formula; symmetry; case; functional; remark; result; experiment
keutschite (AgCu2AsS4); -; (102) surface, top layer S, then AgCu2AsS2, from the bulk band edges; DFT (r2SCAN); -; electron affinity χ 5.29 eV; -
Mg2CdSe3; Cc; Mg monovacancy (V_Mg), Wyckoff site 4a, x = 0, y = 0.08, z = 0; r2SCAN+rVV10 with HSE06 band edges; -; "(−/2−) double acceptor level above the valence band 1.78 eV; (−/2−) double acceptor level below the conduction band 1.10 eV"; -
zinc-blende GaP; F-43m; Te on P's site next to a vacancy of P; hybrid DFT (HSE06); Te_P–v_P can rearrange into a lower defect; "total magnetization for charge state q = +2 0 μ_B; total magnetization for charge state q = 0 0 μ_B"; -
arsenopyrite-type RuSbTe; P21/c; neutral Ru vacancy, Ru-rich; DFT (r2SCAN); -; defect formation enthalpy ΔHf 2.75 eV; -
(12-30) Sr3V2O3S4 surface; P63; top layer Sr (out of Sr2O), then O, S, O (out of OS), S (out of OS), VS, SrO (out of Sr2O) and S; DFT (r2SCAN); -; on-site magnetic moment μ of the outermost V atoms 0.00 μ_B; -
RhAs2; P21/c; H interstitial defect (H_i), growth conditions giving the lowest defect formation energy; r2SCAN with HSE06 band edges; further charges may be stable; "charge-state +1 formation energy (EF at the VB maximum) 1.30 eV; charge-state -1 formation energy (EF at the VB maximum) 2.68 eV"; -
CuGa3As2Se2; P-4m2; Cu vacancy; hybrid DFT (HSE06); -; "(0/−) acceptor level above the valence band 0.05 eV; (0/−) acceptor level below the conduction band 0.92 eV"; -
(10-11) Ni3In2S2 shandite surface; -; top layer a half layer of NiIn, then S; DFT (r2SCAN); -; "outward relaxation of surface In atoms relative to the slab center -0.22 Å; outward relaxation of surface Ni atoms relative to the slab center -0.41 Å"; -
BaSi7N10; Pc; Si monovacancy (V_Si), Wyckoff site 2a, x = 0.42, y = 0.03, z = 0.34; r2SCAN with HSE06 band edges; further charges may be stable; "E_ZPL (electron capture, initial charge +1) 3.22 eV; relaxation energy for electron capture in charge state +1 1.59 eV; luminescence band maximum for radiative capture of an electron by the defect with charge +1 1.63 eV; photoluminescence linewidth at room temperature for recombination of a conduction-band electron with the defect in charge state +1 0.79 eV"; -
ilmenite-type LiNbO3; -; Nb-on-Li antisite (Nb_Li); DD-RSH-CAM; further charges may be stable; "(4+/3+) transition level above the valence band 4.21 eV; (4+/3+) transition level below the conduction band 2.64 eV; (3+/2+) triple donor level above the valence band 4.97 eV; (3+/2+) triple donor level below the conduction band 1.88 eV; (2+/2−) transition level above the valence band 5.35 eV; (2+/2−) transition level below the conduction band 1.49 eV"; -
α-PbO2-type GeO2; Pbcn; -; r2SCAN with HSE06 band edges; -; "p-type pinning energy E_pin(p) − E_VBM 0.89 eV; n-type Fermi-level limit below the conduction band edge -1.24 eV"; -
(110) HgZn3Se4 surface; Pmn21; top layer Se, then Zn and Se; r2SCAN+rVV10; -; outward relaxation of surface Se atoms relative to the slab center 0.11 Å; -
bixbyite In2O3; -; complex of a substitutional Zr impurity at the In site and a substitutional C impurity at the O site (Zr_In–C_O); hybrid DFT (HSE06); C_O–Zr_In(+2) has rearranged away from the named sites; "metastable (3+/2+) triple donor level above the valence band 1.90 eV; metastable (3+/2+) triple donor level below the conduction band 0.70 eV; metastable (2+/+) double donor level above the valence band 2.52 eV; metastable (2+/+) double donor level below the conduction band 0.08 eV"; -
(001) Ce4Tm11S22 surface; C2/m; top layer S, then S; DFT (r2SCAN); 4f moments left out; on-site magnetic moment μ of the outermost Ce atoms 1.15 μ_B; -
Ga8As7P; F-43m; -; DFT (r2SCAN); -; theoretical energy band gap 1.10 eV; -
Ga2S3; R-3m; -; r2SCAN+rVV10; -; "energy above the convex hull 144 meV per atom; cohesive energy Ec 3.73 eV atom⁻¹; ρ 4.15 g/cm^3"; Ga2S3 (Cc): cohesive energy = 3.92 eV per atom (heats of formation), density = 3.7 g/cm³